[DFT (PBE)] beryllium (space group P63/mmc), (11-20)-oriented surface, t_film = 3.4 Å: DOS within ~0.2 eV of EF = 0.157 states/eV per atom
[DFT-LDA] niobium(III) nitride, slab model of the (11-20) surface, thickness ~9 Å, Ga replacing the outermost Nb atoms: DOS within ~0.2 eV of EF = 0.275 states/eV per atom
[DFT (PBE)] Au2InSb (space group P21/m), (100)-oriented surface, t_film = 11.2 Å (remark: doubtful): DOS within ~0.2 eV of EF = 0.379 states/eV per atom
[DFT (PBEsol)] RuAl2, slab model of the (10-10) surface, ~15 Å slab cut parallel to {211} of the cubic parent structure, with Ge occupying the outermost Al sites: DOS within ~0.2 eV of EF = 0.600 states/eV per atom
[DFT (PBEsol)] B33 ZrNi, (001)-oriented surface, t_film = 12.2 Å: DOS within ~0.2 eV of EF = 0.850 states/eV per atom
[DFT (PBEsol)] Hf3C2N (space group I4/mmm): DOS within ~0.2 eV of EF = 0.196 states/eV per atom, Hill shear modulus = 205.7 GPa, polycrystalline Young's modulus (Hill) = 491.5 GPa, C11 = 530.5 GPa, C12 = 163.5 GPa, C13 = 110.9 GPa
[r2SCAN meta-GGA] TaAl (space group Cmmm): DOS within ~0.2 eV of EF = 0.350 states/eV per atom, average Fermi velocity = 5.990 10⁵ m/s
[PW91] TaC (space group F-43m), (110) surface, 8.4 Å film: DOS within ~0.2 eV of EF = 0.327 states/eV per atom